Calculated properties

A Si–N defect pair (Si_Ga–Nᵢ) in wurtzite gallium nitride (P6₃mc, no. 186) (charge +1, spin 1/2, about Cs symmetry, nucleus: N with 4 Ga at 1.92 to 1.95 Å, 2.85 Å from the atom with the most spin, mean of 2 alike) was studied in PBEsol on HSE06 geometries, where its isotropic hyperfine parameter A_iso of ¹⁴N equals 4.48 MHz, its ¹⁴N anisotropic hyperfine constant b (A∥ = a + 2b) equals 1.43 MHz, its ¹⁴N NQCC equals -0.60 MHz and its spin density integrated over the atom's Voronoi cell equals 0.026 electrons.
Interstitial Zn in Ga3AlP4 (P-43m) (an ordered alloy) was studied in r2SCAN (remark: the guest may have taken a host atom's site), where its r_min(Zn–P), charge state q = 0 equals 2.24 Å.
CH₃CH(CH₃)OH(ads) → CH₃C(CH₃)OH(ads) + H(ads) on Ru(0001) at a F precoverage of 11.8 nm⁻² (cell cross-section 1.02 nm^2) was studied in harmonic transition-state theory on r²SCAN+rVV10//rev-vdW-DF2 (remark: the same calculation in rev-vdW-DF2 missed its lab check on clean surfaces' barriers; the barrier may be too high, as the path starts above the reactants' lowest state; the barrier may be too low, as DFT didn't follow the whole path; any barrier to entering the layer is left out; may be too fast, as any rise to the separated fragments isn't counted), where its log10 of the reactive sticking coefficient at 300 °C, neglecting site blocking by the layer equals -0.6.
Within r²SCAN with a full core hole, an O atom (neighbours Zn at 2.01 Å (which has 4 O), Zn at 2.02 Å (4 O), In at 2.17 Å (5 O), In at 2.36 Å (5 O); 2.58 Å from the defect) at an O vacancy (charge +2; the missing O was bonded to 2 In and 2 Zn; nearest metals In at 2.4 Å, In at 2.5 Å, Zn at 2.5 Å, Zn at 2.9 Å and Zn at 2.9 Å) in amorphous indium zinc oxide with an atomic In:Zn ratio of 1:3 (broadened by 1 eV, energy scale aligned to the experimental peak of ZnO) (remark: not checked against measurements; a learned potential made the glass) is found to have an O K-edge absorption cross section at the 1st of 3 peaks of 1.12 Mb, a X-ray absorption cross-section σ at the 2nd of 3 O K-edge peaks of 0.86 Mb and a maximum cross-section of the 3rd of 3 peaks in the O K-edge absorption spectrum of 0.40 Mb.
A Hf atom (bonded to 5 O at 1.96 to 2.17 Å and 1 Si at 3.08 Å; 1.9 Å from the defect's centre; 2.1 Å into the amorphous HfO2 from the interface) at an O vacancy (charge 0; 1.0 Å into the amorphous HfO2 from the interface) in a stack of Si(001)–HfO₂ interface was studied in HSE06 ΔSCF (remark: atoms' shifts narrowly missed their lab check; one small model of the interface; the frozen core made Hf's shifts 21% too large in test molecules), where its Hf 4f BE shift vs. the same atom without the defect equals 0.09 eV.
The etch step *Zn + *SH + HCl(g) → *Zn-Cl + H2S(g) (HCl turning SH into H2S; once the site has reacted with 1 HCl) on bare ZnS(110) (zinc-blende phase) (1.22 nm^2 surface supercell) was studied in RPBE//r²SCAN+rVV10 (remark: not checked against measurements; a barrierless path may exist; a better way to the gas may need less; a higher saddle may lie on the way), where its effective barrier including desorption, defined as the largest rise from any state to a later state equals 0.86 eV.
The reaction Sn-O-H* + InMe3 → Sn-O-InMe2* + CH4 (next cycle's ligand exchange; following O-H* + SnCl4 → O-SnCl3* + HCl and then O-SnCl3* + H2O → O-SnCl2(OH)* + HCl and then O-SnCl2(OH)* + H2O → O-SnCl(OH)2* + HCl and then O-SnCl(OH)2* + H2O → O-Sn(OH)3* + HCl; the grafted Sn is bonded to one O and one OH of the surface) on (101) face of α-cristobalite (SiO₂) bearing 4.9 single silanols (≡Si–OH) per square nanometre (slab area 1.63 nm² per cell) was studied in transition-state theory on HSE06-D3(BJ)//r²SCAN+rVV10 with a ωB97M-V cluster correction (remark: r2SCAN+rVV10 missed its lab check on barriers; other bonds change too; the starting surface has a lower form), where its lg(r/s⁻¹) per vacant site for reaction from the gas phase at 200 °C and 1 Torr equals 1.5, its lg(r/s⁻¹) per vacant site for reaction from the gas phase at 300 °C and 1 Torr equals 1.2, its lg(r/s⁻¹) per vacant site for reaction from the gas phase at 400 °C and 1 Torr equals 0.9, its decadic logarithm of the unimolecular rate constant (s⁻¹) for reaction of the adsorbed complex at 100 °C equals 1.2, its decadic logarithm of the unimolecular rate constant (s⁻¹) for reaction of the adsorbed complex at 200 °C equals 3.4 and its decadic logarithm of the unimolecular rate constant (s⁻¹) for reaction of the adsorbed complex at 300 °C equals 4.9.
Diffusion of interstitial Ge in orthorhombic titanium monosilicide (Pnma, no. 62) (b < c < a) was studied in r2SCAN, where its Bader charge on Ge at the saddle point equals -1.06 e, its Ge magnetic moment at the saddle point equals 0 Bohr magnetons, its relaxation volume at the saddle point equals 25.9 Å^3, its shortest Ge-Ti interatomic distance at the saddle point equals 2.23 Å and its shortest Ge-Si interatomic distance at the saddle point equals 2.28 Å.
A Ti–H defect pair (Ti_Hf–Hᵢ) in polar orthorhombic hafnia (Pca2₁, no. 29) (charge 0, spin 1/2, about C1 symmetry, nucleus: H with 1 O at 0.97 Å, 1 Ti at 2.30 Å and 1 Hf at 2.43 Å, part of the defect, 2.3 Å from the atom with the most spin) was studied in DD-PBE0 on HSE06 geometries (remark: the electron may be partly the host's own), where its isotropic component of the ¹H hyperfine tensor equals 4.25 MHz, its ¹H dipolar hyperfine coupling T (A∥ = a_iso + 2T) equals 6.89 MHz and its spin density integrated over the atom's Voronoi cell equals 0.012 electrons.
a freestanding (001)-oriented ZrO₂ thin film 6 cation layers thick, cut from the ferroelectric orthorhombic Pca2_1 phase (1×2 slab, polar c axis, OH⁻ and H⁺ adsorbed on the positive and negative faces respectively, 3 of each per 53 Å² cell) was studied in one-shot HSE06 on r²SCAN+rVV10 orbitals and geometries (remark: not checked against measurements; includes the effect of the field from its faces' net charge; rough, as the bare film leaves this phase), where its energy of reaction of the pristine film with H₂O, per charge pair formed on its faces (negative if exothermic) equals -1.178 eV.
Within PBEsol ΔSCF on r²SCAN+rVV10 geometries, a Cl atom (bonded to Ti of the surface) of reacted WCl5 (split into Cl4W (on Si and Ti) and Cl (on Ti)) on pristine (001) facet of C54-type TiSi₂ (θ = 0.64 nm⁻²) (remark: not checked against measurements; the thin slab distorts; the surface is metastable, as it has a lower form; other products may be lower) is found to have a ΔBE(Cl 2p3/2) vs. Cl bonded to H in HCl(g) (adsorbate-free surface work function Φ added) of -5.41 eV.
Within harmonic transition-state theory on rev-vdW-DF2, the reaction AlH(CH3)2* → AlH(CH3)* + CH3* on Al-terminated γ-TiAl(110) precovered with 4.4 N(CH3)2 per nm² (cell cross-section 1.37 nm^2) (remark: this method missed its lab check on clean surfaces' barriers; the layer rearranges into a higher form than its reference, and a lower one may exist; an adsorbed state may be short-lived; only an estimate, as no saddle converged; further bonds break past the saddle) is found to have a log10(k_f/s⁻¹) at 200 °C of 6.0, a log10(k_f/s⁻¹) at 300 °C of 7.1 and a log10(k_f/s⁻¹) at 400 °C of 7.8.
Within r²SCAN with HSE06 band edges, Pb replacing Al (Pb_Al) in cubic Al8 As7 Sb1 (F-43m, no. 216) (ordered alloy, 16e site, 4 As neighbours at a mean 2.48 Å) (remark: spin-orbit coupling matters here, and is left out; this method missed its lab check) is found to have a (0/+) charge transition level above the VBM of 1.15 eV and a (0/+) charge transition level below the CBM of 0.51 eV.
Within r2SCAN, a free-standing 0.45 nm diameter [100] nanowire of Pt2Si (I4/mmm) (4 atoms per repeat, as Pt2Si2) (remark: this method missed its lab check on elements' work functions; counted from a Fermi level inside its gap) is found to have a work function of 5.12 eV.
Within r2SCAN, an O atom (bonded to 4 In; 3.58 Å from the defect) at an O vacancy with one H 3.6 Å away (charge -1; as H on metal; the missing O was bonded to 2 In, 1 Ga and 1 Zn; the metals nearest to the vacant site are Zn at 1.8 Å, In at 1.8 Å, Zn at 2.5 Å, In at 2.7 Å and In at 3.5 Å) in amorphous In-Ga-Zn oxide (In:Ga:Zn = 4:1:1) (remark: not checked against measurements; a learned potential made the glass; it may ionize in a larger cell; metals trap two of the electrons, and in HSE06 such forms are almost never as stable as charge +1; without the cell's charged background, about 0.2 eV higher per unit of positive charge; with the core hole its sign may differ) is found to have an initial-state ΔBE(O 1s) vs. the O mean in the defect-free film of -0.20 eV and a ΔE_B(O 1s, initial state) with respect to the same site in the defect-free cell of 0.11 eV.
Within HSE06 ΔSCF on r²SCAN geometries, a F–In defect pair (F_O–In_Sn) in alpha-tin monoxide (charge 0, atom: F with 3 Sn at 2.32 to 2.36 Å, 1 In at 2.51 Å and 4 O at 2.62 to 2.71 Å, part of the defect) (remark: such values missed their lab check, which had only other elements) is found to have a ΔE_B(F 1s) relative to F_O (q = +1) of -0.38 eV.
Within r²SCAN ΔSCF on r²SCAN+rVV10 geometries, a surface In atom (bonded to 3 As, and to Cl of the adsorbate; 0.3 Å below the adsorbate-free surface's top heavy atom) beside the adsorbed product of the step HfCl4 → HfCl3* + Cl* on pristine InAs (110) facet (θ = 0.64 nm⁻²) (remark: its lab check passed, but had no case like this; the product may have lower forms) is found to have a ΔBE(In 3d5/2) vs. the substrate peak of 0.10 eV, an initial-state contribution to the In 3d5/2 core-level shift relative to the substrate peak of -0.19 eV and a final-state component of the In 3d5/2 CLS (referenced to the substrate line) of 0.29 eV.
Within r²SCAN+rVV10, a bilayer of MoSiGeN4 (N-Si-N-Mo-N-Ge-N from the bottom) with its upper layer shifted 7/12 of the cell's long diagonal from AbBcBbA AbBcBbA stacking (sites lettered from the bottom, anions in capitals, AbBcBbA BcCaCcB is at 1/3) (remark: not checked against measurements) is found to have an energy referenced to the AbBcBbA BcCaCcB stacking configuration of 4.17 meV per unit cell, a perpendicular distance between facing atomic planes of neighbouring layers of 2.950 Å and an electrostatic potential difference (vacuum above minus vacuum below) of -1152.7 mV.
Within r2SCAN, an O atom (bonded to 3 In; 3.38 Å from the defect) at interstitial H (charge -1; as a hydroxyl; nearest metals Zn at 2.5 Å, In at 2.7 Å, Zn at 2.7 Å, Zn at 2.8 Å and In at 3.1 Å) in amorphous In-Ga-Zn oxide (In:Ga:Zn = 2:1:3) (remark: such values missed their lab check; a learned potential made the glass; metals trap two of the electrons, and in HSE06 such forms are almost never as stable as charge +1; includes a lasting rearrangement of the glass) is found to have a ¹⁷O quadrupole coupling C_Q (eQV_zz/h) of 4.52 MHz and an electric-field-gradient (EFG) asymmetry η of 0.47.
Within optB88-vdW//rev-vdW-DF2, scission of surface-bound Pt(CO)₂ into surface-bound Pt(CO) and CO on Pt(111) (remark: this method puts whole depositions too far uphill) is found to have a Δ_rE for separately adsorbed species of -0.19 eV.
Within TASK, an Al vacancy near the Si₃N₄/polar-Al₀.₂₅Ga₀.₇₅N interfaces (3.9 Å deep in Al₀.₂₅Ga₀.₇₅N from interface 2, the N-polar (000-1) face of Al₀.₂₅Ga₀.₇₅N in contact with Si₃N₄, 4-fold N coordinated) (remark: one site in one model; the defect moves or rebonds away from this site; the same calculation in HSE06 missed its lab check) is found to have a (+3/+1) charge transition level above the VBM of Al₀.₂₅Ga₀.₇₅N of 0.24 eV.
Within LC-ωPBE-D3(BJ)/SMD//B3LYP-D4, the Si(OH)₂O(SiH₂O) ring + H₂F₃⁻ reaction (aqueous, Si-O cleavage at Si(OH)₂-O, strained SiO₂ cluster model) (3 added explicit waters, c(etchant) = 1 mol/L, along the associative path) (remark: this method missed its lab check) is found to have a reactant-complex free energy at 25 °C, referenced to the free reactants of 9.2 kJ mol⁻¹, a Gibbs free energy change at 25 °C from the separated reactants to transition state 1 (Si-F bond-forming step) of 30.3 kJ mol⁻¹, a ΔG(separated reactants → intermediate adduct) at 25 °C of -20.7 kJ mol⁻¹ and a product-complex free energy at 25 °C, referenced to the free reactants of -103.2 kJ mol⁻¹.
Mn on Ga's site in β-Ga2O3 (C2/m) (charge -1, spin 5/2, on the Ga site with 6 O at a mean 2.00 Å, about Cs symmetry, nucleus: O with 2 Ga at 1.80 Å and 1 Mn at 2.06 Å, 2.06 Å from the atom with the most spin) was studied in HSE06, where its ¹⁷O HFC principal value A_ii (lowest in magnitude) equals -9.30 MHz, its ¹⁷O principal hyperfine coupling constant (middle by magnitude) equals -10.1 MHz, its principal component of A(¹⁷O) with the largest absolute value equals -12.3 MHz and its A_iso^core(¹⁷O) equals 0.55 MHz.
Within BEEF-vdW on rev-vdW-DF2 geometries, an ordered monolayer of the phosphonic acid C6H6F9O3P (R-PO(OH)2 → RPO3H* + H*, R = 1H,1H,2H,2H-perfluorohexyl, H* on a surface anion) on bare w-ZnO(10-10) (packing density 2.98 molecules/nm², 1 per supercell) (remark: this kind of calculation missed its lab check; such changes were mostly too negative) is found to have a coating-induced vacuum level shift without band bending of 1.01 eV.
Within r2SCAN, Zn on Al's site near the interface of amorphous Al2O3 on amorphous InGa3Zn2O8 (5.2 Å into the amorphous Al2O3 from interface 1, at a site bonded to 6 O) (remark: one site in one model; shallow levels aren't counted) is found to have an energetically favored charge state with the Fermi level at the top of the valence band of amorphous InGa₃Zn₂O₈ of 0.00 e and a thermodynamically stable charge state for E_F at the a-InGa₃Zn₂O₈ CBM of -1 e.
Hf on Si's site next to interstitial O in beta-Si3N4 (P63/m) (net spin 0 μB at charge 0 and 1 μB at charge -1) was studied in r2SCAN (remark: one charge is never the lowest (negative U); this method missed its lab check), where its (-/0) charge transition level above the VBM equals 1.79 eV and its (-/0) charge transition level below the CBM equals 3.19 eV.
Ni replacing Al (Ni_Al) in monoclinic Al7 B1 N8 (Cm, no. 8) (ordered alloy, Wyckoff position 4b, coordinated by 4 N at an average distance of 1.90 Å) was studied in HSE06 (remark: less sure for a partly filled d or f shell; a charge may not be stable; the host's gap may be too narrow; this method missed its lab check), where its (2+/3+) charge transition level above the VBM equals 0.26 eV and its (2+/3+) charge transition level below the CBM equals 4.79 eV.
Within r²SCAN molecular dynamics, one impact of a neutral 25 eV Ar atom on initially bare Si(100), with buckled dimers (p(2×2)), after adding 13.5 Cl per nm² (incident along the normal, on a line that passes 1.76 Å from Cl 2.7 Å below the top and 1.50 Å from Si 7.7 Å below the top, slab at 0 K) (remark: one trajectory, not a mean) is found to have a largest depth attained by Ar along the inward normal from the uppermost host atom (negative above it) of 7.22 Å, a minimum projectile–Cl separation during the impact of 2.03 Å, a minimum projectile–Si separation during the impact of 1.91 Å, a maximum Si recoil energy in the slab of 3.04 eV and a maximum Cl recoil energy in the slab of 1.71 eV.
Se replacing O (Se_O) in wurtzite beryllium oxide (P6₃mc, no. 186) was studied in DD-RSH-CAM (remark: a further charge may be stable; the carriers may be the host's own; a charge may not be stable), where its upper limit of the stable charge-state range equals 6 e.
Within HSE06, In adatom on a freestanding 1T-phase ZrS₂ monolayer (remark: depends on the cell's size; such values missed their lab check) is found to have a (-/0) charge transition level above the VBM of 2.15 eV, a (-/0) charge transition level below the CBM of -0.10 eV and an ε(0/-1) − E_vac of -4.96 eV.
Within optB88-vdW on rev-vdW-DF2 geometries, an ordered monolayer of the thiol C11H25NS (R-SH → RS* + H*, R = 11-aminoundecyl, H* on a surface anion) on bare anatase TiO₂(101) slab (packing density 2.58 molecules/nm², 1 per supercell) (remark: not checked against measurements; protons moved, so the layer isn't quite the equation's product) is found to have a reaction energy per molecule relative to the uncoated surface and gas-phase molecules (negative = favorable) of -2.20 eV.
SiH₃(NiPr₂) adsorbate on the clean (0001) surface of titanium (coverage 0.84 per nm², reacted: split into SiC6H14N (on Ti) and 3 × H (on Ti), 3 Si-H bonds opened) was studied in vdW-DF2 (remark: the same calculation in r2SCAN+rVV10 missed its lab check; other products may be lower), where its E_ads for reactive adsorption from the gas phase (negative if exothermic) equals -4.00 eV.